Task: estimate the HSEsol result for Ca2WO5 (C2).
Answer: calculated energy gap 5.13 eV